PBEsol gives a (221)-oriented surface of cubic ScNi [Pm3̄m] (spin-unpolarized) a specific surface energy of 1.7 J m⁻².

r²SCAN gives a (0001)-oriented surface of C40 niobium disilicide a specific surface energy of 2.4 J m⁻².

r²SCAN gives a (112)-oriented surface of orthorhombic Mn₃Fe [Immm] a specific surface energy of 2.0 J m⁻².

r2SCAN+rVV10 gives a (118)-oriented surface of tetragonal YPt₇Al₂ [I4/mmm] a specific surface energy of 2.0 J m⁻².

r²SCAN gives the (10-11) surface of AlB2-type NbB2 [P6/mmm] a specific surface energy of 1.8 J m⁻².

r²SCAN gives a (102̄)-oriented surface of calcium monoaluminate-II a specific surface energy of 1.5 J m⁻².

r²SCAN gives a (111)-oriented surface of orthorhombic Sc₂CuGa₃ [Pmm2] a specific surface energy of 1.2 J m⁻².

r²SCAN gives a (109)-oriented surface of tetragonal Zr₂Cd [I4/mmm] a specific surface energy of 1.6 J m⁻².

r²SCAN gives the (001) surface of Mg2Si2Sb3P [C2] (remark: may be polar) a specific surface energy of 0.8 J m⁻².

r²SCAN gives a (001)-oriented surface of K2NiF4-type Sr₂MnO₄ a specific surface energy of 0.7 J m⁻².

PBEsol gives a (100)-oriented surface of monoclinic Cu₂ZrTe₃ [C2/m] a specific surface energy of 0.3 J m⁻².

r²SCAN gives a (151)-oriented surface of orthorhombic MnPt₅ [Cmmm] a specific surface energy of 2.0 J m⁻².